When Cu substituting for Ti in A15 Ti3Ir (space group Pm-3n) (1 in 24) is calculated with r2SCAN+SOC, the density of states within about 0.4 eV of the Fermi energy is 1.143 states/eV per atom.
We ran HSE on the ordered Mg<sub>0.4</sub>Cd<sub>0.6</sub>S<sub>0.2</sub>Te<sub>0.8</sub>(010) surface (space group Cm) (4.5 Å film) and found that its theoretical E<sub>gap</sub> is 3.19 eV.
When Mg3Pd (space group P63/mmc) is calculated with r²SCAN, the lattice parameter a is 4.634 Å, the lattice constant c is 8.342 Å, the volumetric mass density is 3.839 g/cm³, the mean NN distance is 2.698 Å and the min. internuclear distance is 2.676 Å.
We ran GGA-PBEsol on SrPdAl3 (space group I4mm) and found that its theoretical E<sub>gap</sub> is 0.00 eV.
When LaRuNiGa2 (space group P4/nmm) is calculated with DFT-LDA, the density of states within about 0.2 eV of the Fermi energy is 0.766 states/eV per atom.
We ran HSE on the (010) surface of gallium tantalate (GaTaO<sub>4</sub>) (space group Pbcn) (17.4 Å film) and found that its E<sub>vac</sub> − E<sub>VBM</sub> is 8.05 eV.
We ran GGA-PBEsol on the Zn<sub>2</sub>Sc(10-10) surface (space group P6<sub>3</sub>/mmc) (13.5 Å film) and found that its E<sub>vac</sub> − E<sub>F</sub> is 3.48 eV.
We ran r²SCAN on Y substituting for In in InPS2Se2 (space group P1) (1 in 6) and found that its lattice parameter a is 5.960 Å, its length of lattice vector b is 6.098 Å, its lattice constant c is 6.250 Å, its average distance from the dopant site to its 4 nearest neighbors is 2.748 Å and its atomic volume change ΔΩ/Ω<sub>0</sub> is 0.994 %.
When ordered In<sub>0.2</sub>Ga<sub>0.4</sub>Al<sub>0.4</sub>N (space group I4mm) is calculated with GGA-PBEsol, the formation enthalpy is -0.46 eV per atom.
When the point defect Va<sub>Zn</sub><sup>0</sup> in ordered Mg<sub>0.25</sub>Cd<sub>0.5</sub>Zn<sub>0.25</sub>O (space group P1) (32-atom cell, from the pure elements) is calculated with r²SCAN, the E<sub>form</sub> is 6.59 eV.
We ran r²SCAN on a (110)-cut slab of AgAu<sub>8</sub>Pd<sub>2</sub> (about 8 Å thick (on the ordered crystal's own axes), with Hg for the outermost Au) (remark: doubtful) and found that its density of states within about 0.2 eV of the Fermi energy is 0.305 states/eV per atom.
When MnBaS<sub>2</sub>O<sub>8</sub> (space group R-3) is calculated with HSE, the theoretical largest gap near E<sub>F</sub> is 6.261 eV, the theoretical energy gap between occupied and unoccupied states is 6.261 eV and the largest atomic spin magnetic moment is 4.499 μB.